DFT results

Calculations on BaIrO3 (Pnma) with r²SCAN, for its lowest face yield an E_surf of 0.55 J/m² and a workfunction ϕ of 2.87 eV.
With r²SCAN, we obtain for CaTi2Nb4N10 (P2_1/m, no. 11) an atomic volume of 12.0 Å^3/atom.
With PBEsol, we obtain for orthorhombic potassium sulfate a modulus of rigidity (G) of 15 GPa and a Young modulus of 40 GPa. In experiments on it, the shear modulus is 17.4 GPa and the Young's modulus is 44.1 GPa.
Calculations on a (111) slab of ScGe2 (scandium digermanide) (Cmcm, no. 63) with LDA yield a vacuum work function of 4.30 eV.